{"formula": "hexagonal NiSb(0001) deposited on Fe2P-type Pd2Si(0001)", "xc": "r2SCAN+rVV10", "remark": "the work of separation and contact potential missed their lab checks", "work of separation [J/m²]": 3.04}
{"formula": "Na2AgU2Se6", "sg": "C2/m", "xc": "r2SCAN+rVV10 shifted to the HSE06 gap", "onset of direct absorption at 10 per μm [eV]": 0.82}
{"formula": "Ba2ZnMoO6", "sg": "Fm-3m", "case": "Eu-on-Ba substitution (Eu_Ba), at the defect's most favorable μ limit", "xc": "r2SCAN with HSE06 band edges", "remark": "further charges may be stable", "formation energy with Fermi level at valence band top (charge +1) [eV]": -1.42, "formation energy with Fermi level at valence band top (charge 0) [eV]": 0.67}
{"formula": "SrLa2Ru", "sg": "R-3m", "xc": "DFT (r2SCAN)", "plasma frequency [eV]": 1.64, "rms Fermi velocity [×10⁵ m/s]": 2.71, "resistivity times mean free path [×10⁻¹⁶ Ω m²]": 52.7, "lowest plasma frequency [eV]": 1.60, "highest plasma frequency [eV]": 1.73, "resistivity times mean free path along best axis [×10⁻¹⁶ Ω m²]": 47.9}
{"formula": "AgPdZr2F11", "sg": "C2/m", "case": "neutral Zr vacancy (V_Zr), Zr-rich growth conditions", "xc": "DFT (r2SCAN)", "remark": "ends as Ag on Zr's site beside a vacancy of Ag", "formation energy [eV]": 15.2}
{"formula": "BaAgNiF6", "sg": "C2", "xc": "GW (G0W0 from r2SCAN)", "remark": "A quasiparticle's weight comes out beyond what a band edge can have, so the gap is doubtful", "calculated least direct gap [eV]": 1.34, "quasiparticle weight at valence top": 0.35, "quasiparticle weight at conduction bottom": 0.48}
{"formula": "Tl2CrSnBr6", "sg": "P-1", "xc": "hybrid DFT (HSE06)", "calculated least direct gap [eV]": 2.06, "calculated band gap with spin-orbit coupling [eV]": 2.02}
{"formula": "MoIrPt2", "sg": "Pmm2", "xc": "DFT (r2SCAN)", "quadrupole coupling size (Ir) [MHz]": 64.3, "highest NQR line (Ir) [MHz]": 32.2}
{"formula": "K2HgPu3O12", "sg": "P-1", "xc": "DFT (r2SCAN)", "magnetic moment [μB per atom]": 0.1}
{"formula": "Na3PtO4", "sg": "P2/c", "xc": "r2SCAN shifted to the HSE06 gap", "direct absorption at 589 nm [per μm]": 16}
{"formula": "BaZnGe", "sg": "P63/mmc", "case": "hole carriers", "xc": "HSE06 + SOC", "Seebeck coefficient at 900 K (doping 1e+19 per cm³) [μV/K]": 0, "Seebeck coefficient at 900 K (doping 1e+20 per cm³) [μV/K]": 4}
{"formula": "LiScO2", "sg": "I41/amd", "case": "Zr on Sc's site, in the growth that favours it most", "xc": "r2SCAN with HSE06 band edges", "remark": "further charges may be stable", "formation energy with Fermi level at valence band top (charge 0) [eV]": 0.75}